{"compound": "ordered Mg0.75Cd0.25Te", "space_group": "P-4m2", "method": "Boltzmann equation in r²SCAN+rVV10", "relative coherence contribution to the lattice thermal conductivity at room temperature (BTE, r2SCAN) [%]": 0.91, "lattice thermal conductivity anisotropy ratio κ_max/κ_min at room temperature (BTE, r2SCAN)": 1.37, "minimum over directions of the lattice thermal conductivity κl at room temperature from r2SCAN Boltzmann transport [W m-1 K-1]": 4.83, "average relative linewidth ⟨Γ/ω⟩ at room temperature from the r2SCAN phonon Boltzmann equation [%]": 1.15, "isotropically averaged lattice contribution to the thermal conductivity at room temperature (vdW-corrected r2SCAN) [W m-1 K-1]": 6}
{"compound": "Mg2Ni2Sn(0001)", "space_group": "P-3m1", "system": "treated as non-magnetic", "method": "r²SCAN+rVV10", "E_surf [J m-2]": 1.09}
{"compound": "CuGa2AsTe2", "space_group": "I-4m2", "method": "Slack's formula on r²SCAN+rVV10's elastic constants", "phonon thermal conductivity at room temperature (Slack model) [W m-1 K-1]": 5.7}
{"compound": "ordered Mg0.75Cd0.25O", "space_group": "Pmn2_1", "method": "AMSET without the carriers' screening of phonons (r²SCAN's bands fitted to HSE06's, with spin-orbit coupling)", "relative contribution of polar optical phonons to electron scattering in the pure crystal at 900 K [%]": 87, "best-to-worst-axis S²σ ratio at 900 K from AMSET, at the electron concentration that maximizes the best-axis S²σ": 1.0, "AMSET power factor at 900 K and optimal electron doping along the most favourable axis [μW/(cm K²)]": 2.7, "electrical conductivity at an electron concentration of 10¹⁹ cm⁻³ and 900 K (AMSET) [S/cm]": 18, "electron mobility at n = 10¹⁹ cm⁻³ and 900 K (AMSET) [cm²/(V s)]": 11}
{"compound": "Mn3Pd5", "space_group": "P4/mmm", "method": "r2SCAN", "modulus of elasticity in shear [GPa]": 60, "modulus of elasticity [GPa]": 160}
{"compound": "Sc3BO6", "space_group": "Cmc2_1", "method": "HSE06", "calculated band gap [eV]": 5.63}
{"compound": "CClF3(310)", "space_group": "Cmc2_1", "method": "r²SCAN+rVV10", "E_surf [J m-2]": 0.09}
{"compound": "MnZrO3", "space_group": "R-3", "method": "r²SCAN+U", "volume per atom [A^3/atom]": 12.3}